* W substituting for Ir at the Σ3 (112)[11̄0] symmetric tilt grain boundary in IrAl with the CsCl structure, one solute atom per 0.88 nm²: PBEsol (remark: not checked against measurements) segregation energy from a substitutional site in bulk IrAl (negative if bound) (most stable site) -0.14 eV